| formula | space group | system | functional | remark | result |
|---|---|---|---|---|---|
| bixbyite In2O3 | Ia-3 | N on O's site next to Sn on In's site, charge +1, C1 symmetry, local vibrational mode: the only one | RPBE at r2SCAN's lattice | its lab check passed, but had no case like this; may lie within the host's longitudinal optical band | harmonic frequency 645 1/cm |
| bare Ru(0001) | - | band of the antisymmetric deformation of CH3 bonded to In (4 modes per cell) at the reacting site after the step InMe3 → InMe2* + Me*, 1.0 nm² cell | PBEsol | such values missed their lab check in r2SCAN+rVV10; the product may have lower forms | mean harmonic wavenumber weighted by IR intensity 1363 1/cm |
| (101) surface of α-cristobalite SiO$_2$ with 4.9 Q³ silanols/nm² | - | band of the O-H stretch of hydrogen-bonded OH bonded to Si (one mode per cell) at the reacting site before the step O-HfCl3* + NH3 → O-HfCl2(NH2)* + HCl (earlier: HfCl4 binds at O-H and loses Cl as HCl), 1.6 nm² cell | rev-vdW-DF2 | such values missed their lab check in r2SCAN+rVV10 | harmonic vibrational frequency 3487 1/cm |
| β-Si$_3$N$_4$(0001) covered with NH$_2$ (6.0 nm⁻²) and NH (6.0 nm⁻²) | - | band of the antisymmetric deformation of CH3 bonded to O (4 modes per cell) at the reacting site after the step N-H* + Si(nPr)(OMe)3 → N-Si(nPr)(OMe)2* + MeOH, 1.5 nm² cell | PBEsol | such values missed their lab check in r2SCAN+rVV10; the product may have lower forms | mean harmonic wavenumber weighted by IR intensity 1422 1/cm |